Simulation summary

Q: What does ωB97M-V//ωB97X-D3(BJ) give for Al(CF3)Cl2⁺(g) → Al(CF3)Cl⁺(g, rearranged) + Cl(g) (remark: not checked against measurements)?
A: The dissociation energy D_0 is 0.84 eV.

Task: estimate the ωB97M-V//ωB97X-D3(BJ) result for the gas-phase dissociation ZrCl3(dmp)⁺ → ZrCl2(dmp) + Cl⁺ (dmp: 3-dimethylaminopropyl) (remark: not checked against measurements).
Answer: dissociation energy D_0 9.91 eV

Q: What does ωB97M-V//ωB97X-D3(BJ) give for ZrCl3(NH2)⁻(g) → ZrCl2(NH2)⁻(g) + Cl(g) (remark: not checked against measurements)?
A: The dissociation energy D_0 is 5.13 eV.

Q: What does ωB97M-V//ωB97X-D3(BJ) give for CoHF2⁺(g) dissociating from its rearranged geometry to CoHF(g) and F⁺(g) (remark: not checked against measurements)?
A: The dissociation energy D_0 is 13.06 eV.

Q: What does ωB97M-V//ωB97X-D3(BJ) give for OsO2F2⁻(g) → OsO2F⁻(g) + F(g) (remark: not checked against measurements)?
A: The dissociation energy D_0 is 3.75 eV.

Q: What does ωB97M-V//ωB97X-D3(BJ) give for gas-phase SiH3 elimination from Ga(SiH3)2⁻ yielding Ga(SiH3)⁻ (remark: not checked against measurements)?
A: The dissociation energy D_0 is 2.77 eV.

Q: What does ωB97M-V//ωB97X-D3(BJ) give for gas-phase decomposition of the MoF(NH2)⁻ anion to NH2⁻ and neutral MoF (remark: not checked against measurements; a ground state's spin is unsure)?
A: The dissociation energy D_0 is 3.63 eV.

Task: estimate the ωB97M-V//ωB97X-D3(BJ) result for the gas-phase dissociation Si(iPr)Cl3⁺ → SiCl3⁺ + iPr (remark: not checked against measurements).
Answer: dissociation energy D_0 1.82 eV

Q: What does ωB97M-V//ωB97X-D3(BJ) give for the gas-phase dissociation NEt2⁺ (rearranged) → NEt + C2H5⁺ (parent molecule: diethylaminyl radical) (remark: not checked against measurements)?
A: The dissociation energy D_0 is 6.04 eV.

Q: What does ωB97M-V//ωB97X-D3(BJ) give for Rh(O2CH)⁺ → Rh⁺ + O2CH (gas phase) (remark: not checked against measurements; an atom's spin-orbit lowering may be too small)?
A: The dissociation energy D_0 is 2.69 eV.

Q: What does ωB97M-V//ωB97X-D3(BJ) give for gas-phase Ir⁻ formation from Ir(NO)⁻ by NO elimination (remark: not checked against measurements; unsure, as CCSD(T) disagrees; includes a large, rough spin-orbit shift)?
A: The dissociation energy D_0 is 2.16 eV.

Q: What does ωB97M-V//ωB97X-D3(BJ) give for the gas-phase dissociation SiBr(NMe2)3⁺ → Si(NMe2)3 + Br⁺ (remark: not checked against measurements)?
A: The dissociation energy D_0 is 8.46 eV.

Q: What does ωB97M-V//ωB97X-D3(BJ) give for gas-phase elimination of atomic fluorine from SnF2Br2⁺ yielding SnFBr2⁺ (remark: not checked against measurements)?
A: The dissociation energy D_0 is 2.12 eV.

Task: estimate the ωB97M-V//ωB97X-D3(BJ) result for CClI⁻(g) → CI⁻(g) + Cl(g) (remark: not checked against measurements).
Answer: dissociation energy D_0 3.63 eV

Task: estimate the ωB97M-V//ωB97X-D3(BJ) result for the gas-phase dissociation ZnMe(SiH3)⁺ → Zn(SiH3)⁺ + CH3 (remark: not checked against measurements).
Answer: dissociation energy D_0 1.19 eV

Q: What does ωB97M-V//ωB97X-D3(BJ) give for the gas-phase dissociation Al(EtCp)Me2⁺ → Al(EtCp)Me + CH3⁺ (remark: not checked against measurements)?
A: The dissociation energy D_0 is 5.54 eV.